Computed values

Li replacing Ga (Li_{Ga}) in α-GaN (charge state 0, 2 unpaired spins, defect concentration 1e20 cm⁻³) was studied in r2SCAN + T-matrix and Boltzmann transport (remark: this method missed its lab check; leaves out scattering by the defect's spin or reorientation; the change in the bonds probably reaches beyond the atoms calculated; sensitive to a small gap between the defect's levels), where its average phonon-defect scattering rate at 1 THz due to force-constant changes only equals 0.35 ns⁻¹, its average phonon-defect scattering rate at 1.5 THz due to force-constant changes only equals 1.9 ns⁻¹, its average phonon-defect scattering rate at 2 THz due to force-constant changes only equals 8.3 ns⁻¹, its average phonon-defect scattering rate at 3 THz due to force-constant changes only equals 98 ns⁻¹, its average phonon-defect scattering rate at 4 THz due to force-constant changes only equals 98 ns⁻¹ and its average phonon-defect scattering rate at 6 THz due to force-constant changes only equals 73 ns⁻¹. Mn on In's site in bixbyite In2O3 (space group Ia-3) (C2-symmetric In site, charge +1, 3 unpaired electrons, no free-carrier scattering, 1e20 defects/cm³) was studied in r2SCAN + T-matrix and Boltzmann transport (remark: this method missed its lab check on dopants that give free carriers; the defect's scattering is probably a little low; leaves out scattering by the defect's spin or reorientation), where its average phonon-defect scattering rate at 0.5 THz due to force-constant changes only equals 0.012 ns⁻¹, its average phonon-defect scattering rate at 1 THz due to force-constant changes only equals 0.21 ns⁻¹, its average phonon-defect scattering rate at 1.5 THz due to force-constant changes only equals 1.1 ns⁻¹, its average phonon-defect scattering rate at 2 THz due to force-constant changes only equals 4.2 ns⁻¹, its average phonon-defect scattering rate at 3 THz due to force-constant changes only equals 32 ns⁻¹ and its average phonon-defect scattering rate at 4 THz due to force-constant changes only equals 38 ns⁻¹. Nb on Zn's site in ZnInGaO4 (space group R3m) (ordered model, charge +3, no free-carrier scattering, 1e20 defects/cm³) was studied in PBEsol (partly with r2SCAN force constants) + T-matrix and Boltzmann transport (remark: the same calculation in r2SCAN missed its lab check on dopants that give free carriers; the defect's scattering is probably a little low; the real, disordered material conducts heat much less well), where its average phonon-defect scattering rate at 0.5 THz due to force-constant changes only equals 0.058 ns⁻¹ and its average phonon-defect scattering rate at 1 THz due to force-constant changes only equals 1.4 ns⁻¹. Within r2SCAN + T-matrix and Boltzmann transport, B on In's site in wurtzite InN (space group P63mc) (charge +1, 1 unpaired electron, B relaxed off the site, no free-carrier scattering, 1e20 defects/cm³) (remark: this method missed its lab check on dopants that give free carriers; the defect's scattering is probably a little low; leaves out scattering by the defect's spin or reorientation) is found to have an average phonon-defect scattering rate at 0.5 THz due to force-constant changes only of 0.036 ns⁻¹, an average phonon-defect scattering rate at 1 THz due to force-constant changes only of 0.60 ns⁻¹, an average phonon-defect scattering rate at 1.5 THz due to force-constant changes only of 3.7 ns⁻¹, an average phonon-defect scattering rate at 2 THz due to force-constant changes only of 18 ns⁻¹, an average phonon-defect scattering rate at 3 THz due to force-constant changes only of 66 ns⁻¹ and an average phonon-defect scattering rate at 4 THz due to force-constant changes only of 72 ns⁻¹.